Calculated properties

Compound  Space group  System  Method  Atomic volume [Å³/atom]
Sn2Si3CGe4  Imm2  +2% biaxial strain in the (001) plane  GFN1-xTB (tight binding)  22
CuNi$_{2}$Fe  R3m  -  MACE-MPA-0 (machine-learned potential)  11
InNiCo  P3m1  +1% isotropic strain within the (0001) plane  PBEsol  13
SnSi7  P3m1  -  r2SCAN  22